Task: estimate the r2SCAN+rVV10 result for the reaction HfCp(NMe2)3 → C11H22HfN3* + H* (by C-H scission; HfCp(NMe2)3 = (cyclopentadienyl)tris(dimethylamido)hafnium) at a full inhibitor layer of 1,2,4-triazole (bound by triazole → C2H3N3*; 3.8 per nm²), less one molecule per cell, on bare ruthenium(0001) (1.57 nm² cell).
Answer: Bader net atomic charge of the reacting Ru at the saddle point 0.09 e, Bader net atomic charge of the reacting C at the saddle point 0.25 e and Bader net atomic charge of the reacting H at the saddle point -0.09 e